Simulation summary

a free-standing (-111) film of 6 cation layers cut from monoclinic (P21/c) HfO2, with 2 H2O taken up on each face, doped with 1 Si for Hf per 44 Å² cell, dopants in the middle layers; PBEsol on r²SCAN+rVV10 geometries (remark: not checked against measurements); Si dopant formation energy with α-cristobalite as the source and m-HfO2 as the sink 1.884 eV per Si
the reaction HCOOH* → HCO* + OH* on Rh(111) precovered with 1.9 (MeCp) per nm², 1.57 nm² cell; harmonic transition-state theory on rev-vdW-DF2 (remark: this method missed its lab check on clean surfaces' barriers; any barrier to entering the layer is left out); log10 of the reactive sticking probability at 300 °C, assuming no blocking by the layer -2.0
the reaction Ir(hfac)(CO)2* → Ir(CO)2* + hfac* on Ir(100), hfac: hexafluoroacetylacetonate; rev-vdW-DF2 (remark: this method puts whole depositions too far uphill); reaction energy for separately adsorbed reactants and products -0.72 eV
SiH2CH3 adsorbed on Si-terminated tetragonal MoSi2(112) precovered with 12.1 O per nm², 1.24 nm² cell; RPBE//rev-vdW-DF2 (remark: the same calculation in rev-vdW-DF2 missed its lab check on clean surfaces; the surface itself rearranges; the layer has a lower arrangement that the search missed; may include a further rebuilding of the surface); formation energy (gas-phase references: CH4, SiH4, H2) 0.66 eV; adsorption energy relative to that on the clean surface (positive = destabilized) 0.82 eV
gas-phase dissociative electron attachment e⁻ + Mn(EtCp)(OH) → Mn(EtCp)⁻ + OH; ωB97M-V//ωB97X-D3(BJ) (remark: not checked against measurements); thermochemical threshold at 0 K 3.50 eV
SiN:H (Si-rich, amorphous, H content 13 at.%, model Si52N56H16), reaction Si-H + NH3 → Si-NH2 + H2 of one molecule with one Si-H bond, avg. over 3 typical bond sites; r²SCAN on r²SCAN+rVV10 geometries (remark: barely checked against measurements; the glass is a bond-switching model; probably about 0.2 eV too low, to judge by coupled cluster on molecules; at some sites a higher saddle may lie on the way); ETS (vs. free gas + empty glass) 1.72 eV
amorphous indium-zinc oxide (5:1 In:Zn), O atom (bonded to 3 In and 1 Zn; 3.44 Å from the defect) at interstitial H (charge +1; as a hydroxyl; nearest metals In at 2.6 Å, In at 2.7 Å, In at 2.8 Å, In at 2.9 Å and In at 3.0 Å); r2SCAN (remark: not checked against measurements; a learned potential made the glass; without the cell's charged background, about 0.2 eV higher per unit of positive charge; with the core hole its sign may differ); initial-state O 1s core-level shift (CLS) from the mean O binding energy in the defect-free film -0.20 eV; change in the atom's initial-state O 1s binding energy on introducing the defect 0.04 eV
low quartz SiO2(10-10) with 7.6 vicinal hydroxyls per nm², surface O atom (bonded to H, and to O of the adsorbate; accepting an H bond from O, donating an H bond to O; 0.5 Å above the adsorbate-free surface's top heavy atom) beside reacted atomic O (turned into HO2 (with OH from the slab, on Si)), 0.76 nm⁻² coverage; HSE06 ΔSCF on r²SCAN+rVV10 geometries (remark: its lab check passed, but had no case like this; other products may be lower; less sure, as electrons probably drifted into a level that the hole pulls down); O 1s core ionization energy (relative to the vacuum level of the surface with no adsorbate, calibrated using one experimental peak) 539.89 eV; O 1s BE shift from the substrate signal 1.81 eV
bare monoclinic HfO2(001) substrate, ordered monolayer of the phosphonic acid C6H2F5O3P (R-PO(OH)2 → RPO3H* + H*, R = pentafluorophenyl, H* on a surface anion), 2.53 molecules/nm², 2 per cell; r²SCAN+rVV10 on rev-vdW-DF2 geometries (remark: this kind of calculation missed its lab check; such changes were mostly too negative; the surface may rebuild to a lower form; protons moved, so the layer isn't quite the equation's product; includes a rearrangement of the surface); surface-dipole contribution to the work function change on coating (vacuum-level step, no band bending) -1.05 eV
Pt3Ti intermetallic (space group #221), decohesion between adjacent (111) planes, L1₂ structure, cleaved between planes 2.26 Å apart, both faces terminated by mixed Pt–Ti layers; r2SCAN; areal density of broken bonds 45.1 per nm²; longitudinal modulus along the plane normal 453 GPa
bilayer of H-WSeTe (Se-W-Te from the bottom) midway between AbA BcB and AbA CaC stacking, atomic planes listed from the bottom, A/B/C for anions and a/b/c for cations; optB86b-vdW (remark: not checked against measurements); ΔV (top vacuum − bottom vacuum) 1258.7 mV
W(110), with half a layer of O in threefold hollows (2×1), Al atom (in C2H6Al; bonded to 2 C, and to 2 O of the surface) of the adsorbed product of the step AlMe3 → AlMe2* + Me*, coverage 0.88 per nm²; r²SCAN ΔSCF on r²SCAN+rVV10 geometries (remark: its lab check passed, but had no case like this; its calibration, in a metal, may not carry over; the product may have lower forms); Al 2p3/2 binding energy (referenced to the Fermi level, calibrated to one measured line) 73.36 eV
dissociation of one N(CH3)2 ligand from adsorbed Al(N(CH3)2)3, giving Al(N(CH3)2)2* and N(CH3)2*, on Al-terminated RuAl(100) at an Cl precoverage of 5.0 nm⁻², slab cell with a surface area of 1.61 nm²; optB88-vdW//rev-vdW-DF2 (remark: the same calculation in rev-vdW-DF2 missed its lab check on clean surfaces' barriers; the layer rearranges into a higher form than its reference, and a lower one may exist); energy barrier for the surface reaction from the adsorbed initial state 1.50 eV
amorphous phase of In-Ga-Zn-O with 5:1:6 cation stoichiometry, H atom (neighbours Zn at 1.71 Å (which has 3 O), Zn at 1.74 Å (3 O), Zn at 2.03 Å (3 O); nearest O at 2.66 and 2.83 Å) at an O vacancy holding two H (charge +2; as one H on metal and a hydroxyl; the missing O was bonded to 4 Zn; nearest metals Zn at 1.9 Å, Zn at 1.9 Å, Zn at 2.0 Å, Zn at 2.0 Å and Ga at 3.6 Å); r2SCAN (remark: such values missed their lab check, which had only other elements; a learned potential made the glass; the sign means little, as η is near 1); C_Q (e²qQ/h) of ²H 0.040 MHz; electric-field-gradient (EFG) asymmetry η 0.95
silicon monovacancy near the interface of Si3N4 with the (001) face of silicon, 1.2 Å on the silicon side of interface no. 1; r2SCAN (remark: one site in one model; one charge is only metastable; the defect moves or rebonds away from this site; includes a wider rearrangement of the stack; its rebonding leaves an atom further out short of a bond; the same calculation in HSE06 missed its lab check); defect level (+1/0) above EV of silicon -1.61 eV
MoO2Br2 adsorbed on Si-terminated Mo3Si(110) precovered with 3.7 N(CH3)2 per nm², 1.35 nm² cell; rev-vdW-DF2 (remark: this method missed its lab check on clean surfaces; the layer rearranges into a higher form than its reference, and a lower one may exist; it may split as it lands; the search may have missed a lower arrangement of the layer); adsorption energy relative to that on the clean surface (positive = destabilized) 0.75 eV